Simulation summary

1. Cu(OH)F (Pc, monoclinic): r2SCAN+rVV10 total magnetic moment per atom 0.0 μ_B/atom
2. NpIr2Ge2 (P4/nmm, tetragonal): DFT-r2SCAN total magnetic moment per atom 0.0 μ_B/atom
3. Na3Mn2O5 (P-1, triclinic): r2SCAN+U total magnetic moment per atom 0.0 μ_B/atom
4. Ba3BiO (Pm-3m, cubic): DFT-PBE total magnetic moment per atom 0.0 μ_B/atom
5. Lu2S3 (Pnma, orthorhombic): DFT-PBE total magnetic moment per atom 0.0 μ_B/atom
6. Cd3ZnS4 (P-43m, cubic): r2SCANh total magnetic moment per atom 0.0 μ_B/atom
7. Sr4CoO5 (Pmmn, orthorhombic): DFT-r2SCAN total magnetic moment per atom 0.0 μ_B/atom
8. ThMnCoSn2 (I4/mmm, tetragonal): DFT-r2SCAN (remark: the magnetic order is undecided) total magnetic moment per atom 0.0 μ_B/atom
9. Sr2FeRuO6 (I4/m, tetragonal): DFT-r2SCAN total magnetic moment per atom 0.0 μ_B/atom
10. perovskite RbFeF3: DFT-r2SCAN total magnetic moment per atom 0.0 μ_B/atom; vs expt.: RbFeF3 (phase not stated): saturation moment per atom = 0.103 μB (1.46 K, weak spontaneous moment)
11. Sr3LuTa7O22 (P312, trigonal): DFT-r2SCAN total magnetic moment per atom 0.0 μ_B/atom
12. Ac2CoTiO6 (C2/m): r2SCAN+U total magnetic moment per atom 0.0 μ_B/atom
13. KTlU2O6 (Fm-3m): DFT-r2SCAN total magnetic moment per atom 0.0 μ_B/atom
14. LaPtZn (Pnma, orthorhombic): DFT-r2SCAN total magnetic moment per atom 0.0 μ_B/atom
15. Ba5P4 (Cmce): r2SCAN+rVV10 total magnetic moment per atom 0.0 μ_B/atom
16. AcBiOTe2 (R-3m, rhombohedral): r2SCAN+rVV10 total magnetic moment per atom 0.0 μ_B/atom